Task: estimate the rev-vdW-DF2//r2SCAN+rVV10 result for the removal of one surface atom as SiF2(g) on F-terminated Si(111) (one F per top Si atom) with 1.7 F per nm² additionally adsorbed (1.15 nm² surface cell) (remark: not checked against measurements; a rebuilt layer, which a real surface needn't reach; an upper bound).
Answer: removal energy of the most easily removed site found, with surface species providing any ligands 2.11 eV

Q: What does RPBE ΔSCF on r2SCAN+rVV10 geometries give for a surface Au atom (bonded to H and 9 Au; 0.1 Å above the adsorbate-free surface's top heavy atom; one of 4 alike) beside the adsorbed product of the step H2 → H* + H* (H2 dissociates at a bond to H) on pristine Au(111) (surface coverage 0.86 nm⁻²) (remark: the real surface's full reconstruction is left out; the product may have lower forms)?
A: The BE(Au 4f7/2) relative to the Fermi edge with single-line experimental calibration is 83.75 eV and the Au 4f7/2 core-level shift with respect to the substrate line is -0.19 eV.

Q: What does r2SCAN on HSE06 geometries give for a N_O-Cu_Zn pair in zinc monoxide (charge -1, spin 1/2, about C3v symmetry, nucleus: Zn with 4 O at 1.95 to 1.99 Å, 3.22 Å from the atom with the most spin, mean of 6 alike) (remark: the isotropic part lacks core polarization)?
A: The isotropic part of the zinc-67 hyperfine coupling is -1.40 MHz and the axial component (A∥ − A_iso)/2 of the ⁶⁷Zn hyperfine tensor is 0.09 MHz.

Task: estimate the rev-vdW-DF2 result for SiF* dissociation to F* and Si* on CoSi2(110) with mixed Co/Si termination.
Answer: F-Si separation at the saddle point for the dissociating bond 1.85 angstrom, ν_imag of the transition state (magnitude, slab frozen) 114 1/cm, q_ads(TS), net Bader charge -0.11 e and ZPE difference between transition state and initial state -0.04 eV

Task: estimate the hybrid DFT (HSE06) result for a Si_B-C_B pair in boron nitride [F-43m] (charge +1, spin 1/2, about Cs symmetry, nucleus: Si with 4 N at 1.63 to 1.69 Å, part of the defect, 2.84 Å from the atom with the most spin) (remark: this charge is never the stable one; the isotropic part lacks core polarization).
Answer: smallest-magnitude principal value of the ²⁹Si hyperfine tensor 5.96 MHz, ²⁹Si principal hyperfine coupling constant (intermediate in magnitude) 6.28 MHz and ²⁹Si A-tensor eigenvalue of greatest magnitude 7.81 MHz

Task: estimate the HSE06 at r2SCAN's lattice result for Al on Ga's site next to interstitial O in InGaZnO4 [P2/m] (Ga and Zn ordered in rows, charge -2, C1 symmetry, local vibrational mode: the 3rd highest of 3 found about its light atoms) (remark: its lab check passed, but had no case like this; the structure may be metastable in r2SCAN; may lie within the host's longitudinal optical band).
Answer: vibrational frequency in the harmonic approximation 707 1/cm

Task: estimate the hybrid DFT (HSE06) result for a Bi_S center in wurtzite cadmium monosulfide [P63mc] (remark: a further charge may be stable; not checked against measurements).
Answer: q_max (stable charge states) 3 e and q_min (lowest stable charge state) -1 e

Q: What does DD-r2SCAN give for a F_O-C_O pair in α-quartz silicon(IV) oxide (N↑ − N↓ equivalent to 1 μB at q = +2 and 0 μB at q = +1, higher-lying local minimum at q = +1) (remark: one charge is never the lowest (negative U); a lower electronic state was found; the pair isn't bound at some charges; such values missed their lab check)?
A: The vertical optical emission energy, conduction band to defect, charge +2 before capture is 3.65 eV, the vertical photoionization energy for electron emission from charge state +1 is 8.55 eV, the Eem for hole capture at q = +1 (vertical, if radiative) is 2.04 eV and the E_opt (vertical), hole photoionization to the valence band from charge +2 is 6.93 eV.